Calculated properties

Formula  Space group  Case  Method  Remark  Result
ordered Cd₀.₇₅Zn₀.₂₅S  Pm, #6  neutral Cd-site vacancy (site 6 of 6), 32 atoms per supercell  DFT-r2SCAN  doubtful: the cells may be in different spin or electronic states, so their differences needn't come from the stated change  mean radial shift ⟨Δr⟩ of the defect's first neighbours (negative if inward) -0.129 Å; largest host-atom relaxation distance 0.190 Å
HfIr₂Zn (110)  Fm3̄m, #225  6.6 Å slab  vdW-DF3-opt2  doubtful: it includes the strain energy of another functional's geometry  γ_surf 2.29 J/m²
Ti₅Ni₇  P3̄m1, #164  -  DFT-PBEsol  -  bulk modulus B0 189 GPa
quadruple perovskite Fe₄Cu₃CdO₁₂  -  -  DFT-r2SCAN  -  a-axis lattice constant 7.235 Å
Hf₆Zn₄InPb  I4/mmm, #139  -  DFT-HSE06  -  mean density of states in a window of roughly ±0.4 eV centred on EF 0.555 states/eV per atom; excess enthalpy over a mechanical mixture of P4/mmm Hf₃Zn₂In and P4/mmm Hf₃Zn₂Pb -2.229 meV per atom
CuZn2GaSe4  R3m  neutral Zn vacancy (site 2 of 2), 32-atom cell  DFT-r2SCAN  -  mean radial shift ⟨Δr⟩ of the defect's first neighbours (negative if inward) -0.169 Å; largest host-atom relaxation distance 0.213 Å
YFe₄Sn₆ (001)  I4̄2m, #121  14.1 Å slab  DFT-HSE06  -  calculated VBM–CBM gap 0.00 eV
ScBiSb₂S₆  Cm, #8  -  EV93  -  electron effective mass m* 0.69 m_e